Simulation summary

Q: What does PBEsol ΔSCF on r²SCAN+rVV10 geometries give for a C atom (in C9H24N3Zr; bonded to 2 H, N and C; one of 3 alike) of the adsorbed product of the step O-H* + Zr(NEtMe)4 → O-Zr(NEtMe)3* + HNEtMe on α-cristobalite SiO2(101) slab with single (Q3) silanols at a coverage of 4.9 nm⁻² (surface concentration Γ = 0.61 nm⁻²) (remark: not checked against measurements; the product may have lower forms)?
A: The core-level C 1s binding-energy shift (relative to C bonded to 2 H, N and C in gaseous Zr(NEtMe)4) is 0.05 eV.